r2SCAN ΔSCF on r2SCAN+rVV10 geometries run on β-Si3N4 (10-10) with surface densities of 4.5 nm⁻² for NH2 and 4.5 nm⁻² for NH, surface N atom (bonded to 2 H and Si, and to Zr of the adsorbate; donating an H bond to N; level with the adsorbate-free surface's top heavy atom; one of 2 alike) beside intact adsorbed ZrCl4, coverage 0.76 per nm² (remark: its lab check passed, but had no case like this) finished: N 1s binding energy (referenced to the vacuum level of the adsorbate-free surface, calibrated to one measured line) = 402.70 eV, N 1s binding energy shift relative to the substrate peak = 1.36 eV, initial-state contribution to the N 1s core-level shift relative to the substrate peak = 0.88 eV, relaxation contribution to the N 1s chemical shift with respect to the substrate peak = 0.48 eV